Computed values

crystal & method & Ti–Cl bond length in the adsorbate [angstrom] & Ti–N bond length in the adsorbate [angstrom] \\
\hline
TiCpNCl adsorbed on N/Ti-terminated TiN(100) & rev-vdW-DF2 & 2.38 & 1.76 \\